Cu₂Al₃ (0 1 0) (C2/m, monoclinic), 8.7 Å thin film; r2SCAN (remark: doubtful: it includes the strain energy of another functional's geometry); surface energy: 1.15 J/m²